- VTe [#63], uniaxial strain ∥ [100]: +1.2%: DFT-r2SCAN net magnetic moment μ 0.00 μB per atom
- UIn [#123]: DFT-PBEsol ΔH$_f$ 0.17 eV/atom
- SrO$_2$ [#62], +1% isotropic strain within the (010) plane: HLE17 harmonic mean of the directional hole effective masses 2.011 m₀
- RbNa$_2$P [#160]: DFT-PBEsol θ$_D$ from elastic constants 216.5 K
- Mg$_2$YAsO$_6$ [#146]: TASK electron effective mass 1.42 m₀
- Si$_3$NbC$_2$N$_2$ [#160]: DFT-r2SCAN V/N 9.1 Å³ per atom
- TiPt$_2$Al [#123], -1% isotropic strain within the (001) plane: PET-MAD-S 1.6 (machine-learned potential) E$_{strained}$ − E$_{unstrained}$ 2.647 meV atom⁻¹, mean in-plane normal stress in the tension-positive convention -2.929 GPa
- LiFeI$_4$ [#10], opposite spins on successive (100) layers: MS1 (remark: doubtful: it includes the strain energy of another functional's geometry) total energy with respect to the ferromagnetically initialised solution -9.35 meV per Fe atom
- TiPtSe$_2$Te$_2$ [#8]: r2SCAN+rVV10 ΔH$_f$ -0.75 eV/atom
- Al$_5$N$_3$As$_2$ [#139]: vdW-DF-cx (remark: doubtful: it includes the strain energy of another functional's geometry) ΔH$_f$ -0.44 eV/atom
- Ta2NbSbO10 [Cm]: DFT-PBEsol density 6.336 g/cm3, mean nearest-neighbour distance 1.922 angstrom, a 7.720 angstrom, b lattice parameter 7.682 angstrom, length of lattice vector c 6.827 angstrom, β (conventional cell) 107.5 deg
- Y$_3$ScGa$_4$O$_{12}$ [#6]: DFT-PBEsol static dielectric constant 22.1